Task: estimate the r²SCAN+U result for PuCdPb₂O₆ (space group C2/m).
Answer: magnitude of ms(Pu) with SOC 1.71 μ_B